CuCd3Os4O14 (C2) | r²SCAN+U | D_calc 8.86 g/cc
RhHfO2(BO3) (P-1) | DFT (r2SCAN) | D_calc 7.67 g/cc | signed distance to the hull of all other phases (positive above) 135 meV per atom | atomisation energy per atom 6.41 eV atom⁻¹
trigonal Na3PbTi2C6N12 (P-31m, trigonal) | DFT (r2SCAN) | D_calc 3.34 g/cc | signed distance to the hull of all other phases (positive above) 70 meV per atom | atomisation energy per atom 5.39 eV atom⁻¹
monoclinic In2SrBaSe5 (Cc, monoclinic) | DFT (r2SCAN) | D_calc 4.75 g/cc | signed distance to the hull of all other phases (positive above) 91 meV per atom | atomisation energy per atom 3.79 eV atom⁻¹
tetragonal MoHfO5 (P41212, tetragonal) | r²SCAN+rVV10 | D_calc 5.27 g/cc | signed distance to the hull of all other phases (positive above) 92 meV per atom | atomisation energy per atom 6.61 eV atom⁻¹
VCoAs (Pnma) | DFT (r2SCAN) | D_calc 7.95 g/cc | signed distance to the hull of all other phases (positive above) -1 meV per atom | atomisation energy per atom 4.53 eV atom⁻¹
FeAu (P4/mmm) | DFT (r2SCAN) | D_calc 13.93 g/cc | signed distance to the hull of all other phases (positive above) 111 meV per atom | atomisation energy per atom 3.93 eV atom⁻¹ | electronic density of states at the Fermi level N(E_F) 0.53 per eV per atom
orthorhombic VCu3O6 (Cmc21, orthorhombic) | r²SCAN+U | D_calc 4.47 g/cc | signed distance to the hull of all other phases (positive above) 87 meV per atom
tetragonal MnAcLa2PO3Te (P4/nmm, tetragonal) | hybrid DFT (HSE06) | D_calc 6.65 g/cc | signed distance to the hull of all other phases (positive above) 4 meV per atom
monoclinic Ti2GaSiN5 (C2/c, monoclinic) | DFT (r2SCAN) | D_calc 4.64 g/cc | signed distance to the hull of all other phases (positive above) 95 meV per atom | atomisation energy per atom 5.80 eV atom⁻¹
monoclinic ScBiTe3 (P21/m, monoclinic) | DFT (r2SCAN) | D_calc 6.07 g/cc | signed distance to the hull of all other phases (positive above) 7 meV per atom | atomisation energy per atom 3.47 eV atom⁻¹
ZnRh2O5 (Cc) | DFT (r2SCAN) | D_calc 7.08 g/cc | signed distance to the hull of all other phases (positive above) 108 meV per atom | atomisation energy per atom 4.34 eV atom⁻¹ | electronic density of states at the Fermi level N(E_F) 0.38 per eV per atom
tetragonal SnAl4Cd2GeAs8 (P-42m, tetragonal) | r²SCAN+rVV10 | D_calc 4.77 g/cc | signed distance to the hull of all other phases (positive above) 14 meV per atom | atomisation energy per atom 3.47 eV atom⁻¹
orthorhombic BiAuRb2 (Cmcm, orthorhombic) | r²SCAN+rVV10 | D_calc 6.28 g/cc | signed distance to the hull of all other phases (positive above) -28 meV per atom | atomisation energy per atom 2.49 eV atom⁻¹
Rh2Al2Bi (C2/m), no spin | r²SCAN+rVV10 | D_calc 8.91 g/cc | atomisation energy per atom 5.23 eV atom⁻¹ | electronic density of states at the Fermi level N(E_F) 0.223 per eV per atom
orthorhombic RhLaS3 (Pnma, orthorhombic) | DFT (r2SCAN) | D_calc 5.73 g/cc | signed distance to the hull of all other phases (positive above) 8 meV per atom | atomisation energy per atom 5.21 eV atom⁻¹
Ta2ON2 (Ibca) | DFT (r2SCAN) | D_calc 11.57 g/cc | signed distance to the hull of all other phases (positive above) 367 meV per atom | atomisation energy per atom 7.15 eV atom⁻¹ | electronic density of states at the Fermi level N(E_F) 0.37 per eV per atom
KLaNiN2 (Pnma) | DFT (r2SCAN) | D_calc 4.36 g/cc | signed distance to the hull of all other phases (positive above) 32 meV per atom | atomisation energy per atom 4.48 eV atom⁻¹
tetragonal Au3Ir2 (P4/nmm, tetragonal) | DFT (r2SCAN) | D_calc 20.07 g/cc | signed distance to the hull of all other phases (positive above) 34 meV per atom | atomisation energy per atom 4.87 eV atom⁻¹ | electronic density of states at the Fermi level N(E_F) 0.52 per eV per atom
orthorhombic GaInPb2Te5 (Pna21, orthorhombic) | r²SCAN+rVV10 | D_calc 6.56 g/cc | signed distance to the hull of all other phases (positive above) 30 meV per atom | atomisation energy per atom 3.13 eV atom⁻¹
CaSn8 (P-3m1) | DFT (r2SCAN) | D_calc 5.41 g/cc | signed distance to the hull of all other phases (positive above) 45 meV per atom | atomisation energy per atom 3.27 eV atom⁻¹ | electronic density of states at the Fermi level N(E_F) 0.07 per eV per atom
orthorhombic ZrSi3 (Cmcm, orthorhombic) | DFT (r2SCAN) | D_calc 4.19 g/cc | signed distance to the hull of all other phases (positive above) 47 meV per atom | atomisation energy per atom 5.37 eV atom⁻¹ | electronic density of states at the Fermi level N(E_F) 0.19 per eV per atom
tetragonal Ga2TeSe2 (I41md, tetragonal) | r²SCAN+rVV10 | D_calc 4.99 g/cc | signed distance to the hull of all other phases (positive above) -10 meV per atom | atomisation energy per atom 3.39 eV atom⁻¹
orthorhombic Mn2C (Pbcn, orthorhombic) | DFT (r2SCAN) | D_calc 6.43 g/cc | signed distance to the hull of all other phases (positive above) 25 meV per atom | atomisation energy per atom 4.74 eV atom⁻¹ | electronic density of states at the Fermi level N(E_F) 0.52 per eV per atom
tetragonal BeFeSi (I4mm, tetragonal) | DFT (r2SCAN) | D_calc 5.40 g/cc | signed distance to the hull of all other phases (positive above) 17 meV per atom | atomisation energy per atom 4.63 eV atom⁻¹ [observed: BeFeSi (Γ): density = 5.13 g/cm³]
monoclinic CuY3O5 (P21/m, monoclinic) | DFT (r2SCAN) | D_calc 4.96 g/cc | signed distance to the hull of all other phases (positive above) 31 meV per atom | atomisation energy per atom 6.67 eV atom⁻¹
trigonal ZnNiAsBr (P3m1, trigonal) | r²SCAN+rVV10 | D_calc 6.28 g/cc | signed distance to the hull of all other phases (positive above) 47 meV per atom | atomisation energy per atom 3.29 eV atom⁻¹ | electronic density of states at the Fermi level N(E_F) 0.29 per eV per atom
monoclinic ZrInTbS5 (C2/m, monoclinic) | r²SCAN+rVV10 | D_calc 4.96 g/cc | signed distance to the hull of all other phases (positive above) 55 meV per atom
tetragonal Au2CuNi (P4/mmm, tetragonal) | DFT (r2SCAN) | D_calc 15.10 g/cc | signed distance to the hull of all other phases (positive above) 66 meV per atom | atomisation energy per atom 3.82 eV atom⁻¹ | electronic density of states at the Fermi level N(E_F) 0.44 per eV per atom
triclinic WTiZrS7 (P1, triclinic) | r²SCAN+rVV10 | D_calc 4.56 g/cc | signed distance to the hull of all other phases (positive above) 56 meV per atom | atomisation energy per atom 5.33 eV atom⁻¹ | electronic density of states at the Fermi level N(E_F) 0.05 per eV per atom
CuScO (P4/nmm) | DFT (r2SCAN) | D_calc 5.46 g/cc | signed distance to the hull of all other phases (positive above) 315 meV per atom | atomisation energy per atom 5.52 eV atom⁻¹ | electronic density of states at the Fermi level N(E_F) 0.42 per eV per atom
CuSc2Te2F4 (P4mm) | r²SCAN+rVV10 | D_calc 4.45 g/cc | signed distance to the hull of all other phases (positive above) 44 meV per atom | atomisation energy per atom 5.12 eV atom⁻¹ | electronic density of states at the Fermi level N(E_F) 0.15 per eV per atom